{"formula": "orthorhombic TiCaO3", "measured": "refractive index = 2.38 (perovskite, at 589 nm, single value), size of the birefringence = 0.017 (perovskite, at 589 nm)", "xc": "HSE06, of the electrons alone, at long wavelengths", "RI": 2.244, "birefringence": 0.008}
{"formula": "tetragonal Nb2ScO6", "sg": "P4_2/mnm, #136", "xc": "PBEsol+U, of the electrons alone, at long wavelengths", "RI": 2.430, "birefringence": 0.083}
{"formula": "tetragonal ordered Mg0.5Cd0.5SiP2", "sg": "I-4, #82", "xc": "r2SCAN, of the electrons alone, at long wavelengths", "RI": 2.940, "birefringence": 0.011}
{"formula": "cubic VSc3O6", "sg": "Ia-3, #206", "xc": "HSE06, on the structure from r2SCAN+U, of the electrons alone, at long wavelengths", "RI": 2.026, "birefringence": 0.000}
{"formula": "CuCr2O4", "sg": "I41/amd", "xc": "HSE06, of the electrons alone, at long wavelengths", "RI": 2.266, "birefringence": 0.066}
{"formula": "tetragonal Ga2BiS4", "sg": "P4/nnc, #126", "xc": "HSEsol, of the electrons alone, at long wavelengths", "RI": 2.533, "birefringence": 0.025}
{"formula": "monoclinic MgAg2GeSe4", "sg": "Pc, #7", "xc": "r2SCANh, of the electrons alone, at long wavelengths", "RI": 2.488, "birefringence": 0.044}
{"formula": "orthorhombic MoO3", "sg": "Pbcn, #60", "measured": "MoO3 (Pnma): refractive index = 2.3", "xc": "PBEsol, of the electrons alone, at long wavelengths", "RI": 2.488, "birefringence": 0.576}
{"formula": "cubic CuBC4N4", "sg": "P-43m, #215", "xc": "r2SCAN, of the electrons alone, at long wavelengths", "RI": 1.773, "birefringence": 0.000}
{"formula": "γ-V2CoO6", "xc": "HSE06, on the structure from r2SCAN+U, of the electrons alone, at long wavelengths", "RI": 2.262, "birefringence": 0.184}
{"formula": "monoclinic AlNiTeO6", "sg": "Pc, #7", "xc": "HSE06, on the structure from r2SCAN+U, of the electrons alone, at long wavelengths", "RI": 2.250, "birefringence": 0.292}
{"formula": "VSbO5", "sg": "C2/c", "xc": "r2SCAN+U, of the electrons alone, at long wavelengths", "RI": 1.987, "birefringence": 0.146}
{"formula": "monoclinic Mo3GdBaKO12", "sg": "Cc, #9", "xc": "HSE06, on the structure from r2SCAN+U, of the electrons alone, at long wavelengths", "RI": 1.842, "birefringence": 0.041}
{"formula": "orthorhombic CdMg2Se3", "sg": "Cmc2_1, #36", "xc": "r2SCAN, of the electrons alone, at long wavelengths", "RI": 2.190, "birefringence": 0.023}
{"formula": "Ca3Al2O6", "sg": "R3", "measured": "Ca3Al2O6 (cubic, Pa-3): refractive index = 1.71 (clinker mineral)", "xc": "PBE0, of the electrons alone, at long wavelengths", "RI": 1.686, "birefringence": 0.007}
{"formula": "triclinic V4Ga2O11", "sg": "P-1, #2", "xc": "HSE06, on the structure from r2SCAN+U, of the electrons alone, at long wavelengths", "RI": 2.339, "birefringence": 0.237}